Simulation summary

* melt-quenched amorphous InGaZnO4 (quench rate 3 K/ps), O atom (bonded to 1 In, 1 Ga and 2 Zn; to 1 In, 1 Ga and 1 Zn without the defect; 3.87 Å from the defect) at an O vacancy holding two H (charge +2; as one H on metal and a hydroxyl; the missing O was bonded to 2 In, 1 Ga and 1 Zn; nearest metals Ga at 1.9 Å, Zn at 2.1 Å, In at 2.3 Å, In at 2.5 Å and Zn at 3.3 Å): DFT-r2SCAN (remark: not checked against measurements; a learned potential made the glass; without the cell's charged background, about 0.2 eV higher per unit of positive charge; with the core hole its sign may differ) initial-state O 1s core-level binding energy shift relative to the O average in the defect-free film -0.58 eV, initial-state O 1s core-level binding energy shift relative to the same atom in the defect-free structure 0.07 eV